DFT results

When amorphous Sb27Te50Se23 is calculated with r2SCAN with HSE06's shift (remark: a learned potential made the glass; this method failed a lab check: Tauc gap, between like materials), the theoretical Tauc gap is 0.736 eV.
We ran r2SCAN+rVV10 on amorphous Ti51Mg49 oxide (remark: a learned potential made the glass) and found that its mean Born charge (Mg) is 2.20 e, its mean Born charge (O) is -2.27 e and its mean Born charge (Ti) is 4.60 e.
We ran a learned potential on a-Si0.58Y0.42Ox and found that its density is 3.529 g/cm³, its number density is 72.099 atoms/nm³ and its mean coordination of the cations is 5.062.
We ran r2SCAN+rVV10 on a-ZrTaOx (Zr:Ta = 81:19) (remark: a learned potential made the glass; this method failed its lab check; its conductivities tend to be low) and found that its Allen-Feldman thermal conductivity (100 K) is 0.470 W/(m K), its Allen-Feldman thermal conductivity (150 K) is 0.672 W/(m K), its Allen-Feldman thermal conductivity (200 K) is 0.817 W/(m K), its Allen-Feldman thermal conductivity (250 K) is 0.920 W/(m K), its Allen-Feldman thermal conductivity (400 K) is 1.08 W/(m K) and its Allen-Feldman thermal conductivity (500 K) is 1.13 W/(m K).